organosilica glass (SiCOH) with Si:CH3 = 3:2 (model composition Si₂₇C₁₈O₄₅H₅₄), reaction Si-O + HCl → Si-Cl + H-O of one molecule with one Si-O bond, at one 1.64 Å bond picked for a low product, with the attacked Si bonded to 3 O and 1 C, and the leaving O to 2 Si at an angle of 140° to the bond by transition-state theory on r²SCAN+rVV10 (remark: not checked against measurements; the glass is a bond-switching model; may be several orders of magnitude too high; rough, as the saddle's unstable mode wasn't resolved; no tunnelling or back reaction) → log10 of the rate constant in s⁻¹ from the pre-reaction complex at 25 °C -9.6, reaction rate per bond at 25 °C in equilibrium with a gas reservoir at 1 bar (log10 of the value in s⁻¹) -13.4